Calculated properties

| Formula | Space group | Case | Functional | Remark | Result |
|---|---|---|---|---|---|
| dissociative electron attachment to gas-phase ZrF(OH) producing ZrF⁻ and OH | - | - | ωB97M-V//ωB97X-D3(BJ) | not checked against measurements; a ground state's spin is unsure | thermodynamic energy threshold E_thr at 0 K 4.61 eV |
| cyclo[CH(SiH)CHCHCHCH]_ads → cyclo[CH(Si)CHCHCHCH]_ads + H_ads at the Co/Si-terminated CoSi(100) surface | - | - | harmonic transition-state theory on rev-vdW-DF2 | this method missed its lab check on barriers | log10 of the forward rate constant in s⁻¹ at 200 °C 10.2; log10 of the forward rate constant in s⁻¹ at 300 °C 10.8; log10 of the forward rate constant in s⁻¹ at 400 °C 11.2 |
| aqueous conversion of [Zn(C2H8N2)2(H2O)2]²⁺ (octahedral, singlet, ligand bound by 4 amine N) to [Zn(C2H8N2)2(H2O)]²⁺ (trigonal bipyramidal, singlet, ligand bound by 4 amine N) | - | balanced by liquid water; ligand, in any protonation state: ethylenediamine | ωB97M-V/SMD//B3LYP-D4 with no outer waters | not checked against measurements | standard ΔG at 25 °C -2.9 kJ/mol |
| HF/HCl-induced Si–O scission in Si(OH)3-OSi(OH)3 (a cluster mimicking SiO2) in aqueous medium | - | associative reaction path, 1 M etchant as a preformed complex, 3 added explicit waters | ωB97M-V/C-PCM//B3LYP-D4 | this method missed its lab check; in ωB97M-V/SMD it lies below a neighboring minimum, so is no barrier from that side | relative Gibbs energy of TS2 (hydrogen transfer, 25 °C, separated reactants as zero) 25.7 kJ/mol |
| Si(111), with one H on each top Si atom | - | etch step (*Si)3SiH + NH3(g) → (*Si)2SiH(NH2) + *SiH (NH3 breaking the Si-Si back bond), 1.15 nm² cell | transition-state theory on HSE06-D3(BJ)//r2SCAN+rVV10 | r2SCAN+rVV10 missed its lab check on barriers | lg(r/s⁻¹) per free surface site at 25 °C, starting from the gas at a pressure of 1 Torr -25.4; lg(r/s⁻¹) per free surface site at 250 °C, starting from the gas at a pressure of 1 Torr -13.5; lg(r/s⁻¹) per free surface site at 600 °C, starting from the gas at a pressure of 1 Torr -7.0; log10 of the surface reaction rate constant in s⁻¹ at 25 °C, from the adsorbed state -18.6 |
| indium(III) phosphide (InP) | F-43m, cubic | γ-line for a rigid shift of 1/2[1-10] on the (111) plane, shuffle set, ε_xx = ε_yy = −2% with x and y in the slip plane | DFT (r2SCAN) | not checked against measurements | γ_us (normal relaxation only) 954 mJ/m²; fractional slip displacement at the energy maximum, relaxed only along the plane normal 0.5; theoretical shear strength from the maximum slope of the γ-surface slip path, with relaxation only perpendicular to the slip plane 7.80 GPa |
| a-In-Zn-O (cation ratio In:Zn = 1:3) | - | Zn atom (bonded to 4 O; 3.70 Å from the defect) at an O vacancy (charge 0; the missing O was bonded to 4 Zn; nearest metals Zn at 1.5 Å, Zn at 1.9 Å, Zn at 2.2 Å, Zn at 2.3 Å and Zn at 3.3 Å) | LAK on r2SCAN geometries | such values missed their lab check; a learned potential made the glass; includes a lasting rearrangement of the glass; the sign means little, as η is near 1 | QCC C_Q for Zn-67 22.6 MHz |
| magnesia (MgO) | - | substitutional Rh impurity at the Mg site, defects of charge +1, ignoring scattering from mobile carriers | r2SCAN + T-matrix and Boltzmann transport | this method missed its lab check on dopants that give free carriers; the defect's scattering is probably a little low | critical defect concentration for a 10% drop in κ_L at 300 K 3.2e+19 cm^-3; critical defect concentration for a 50% drop in κ_L at 300 K 5.1e+20 cm^-3 |
| amorphous TiO2 with 4.1 OH per nm² | - | reaction MoCl5 → MoCl4* + Cl* at a full inhibitor layer of butanethiol (bound by BuSH + OH* → C4H9S* + H2O; 2.7 per nm²), less one molecule per cell,, 1.46 nm² cell, gas at 10 Pa | transition-state theory on r2SCAN+rVV10 | not checked against measurements; from a constrained structure, not a true saddle; one patch of a glass that a learned potential made; the top may be a constrained point on the way into the layer; with estimated vibrations | log10 of the first-order pre-exponential factor for reaction of the adsorbed species in s⁻¹ at 400 °C 13.2; log10 of the first-order rate constant for reaction of the adsorbed species, in s⁻¹, at 400 °C 3.4 |
| the gas-phase reaction Ru(Me-amd)2(CO)2 → Ru(Me-amd)(CO)2 + Me-amd | - | Me-amd: N,N'-dimethylacetamidinato | a collision-limit estimate on ωB97M-V//PBE0-D3(BJ) | not checked against measurements; unsure, as CCSD(T) disagrees | log10 of the upper limit to the high-pressure-limit rate constant (s⁻¹) at 200 °C -11.1; log10 of the upper limit to the high-pressure-limit rate constant (s⁻¹) at 300 °C -5.4; log10 of the upper limit to the high-pressure-limit rate constant (s⁻¹) at 400 °C -1.3 |
| lone titanium atom on a free-standing one-layer 1T-PtSe2 membrane with one missing Se atom in the top face | - | deposited from above, final relaxed position | r2SCAN+rVV10 | this method missed its lab check | signed height from the midplane of the layer, positive above 1.08 Å |
| adsorbate-free β-Si3N4(0001) | - | intact adsorbed HfCl4, coverage = 0.67/nm2 | r2SCAN on r2SCAN+rVV10 geometries | the surface is metastable, as it has a lower form; partly dissociated, with a bond stretched by over 18% | ΔE_vac (adsorbate-covered minus adsorbate-free surface) 0.19 eV |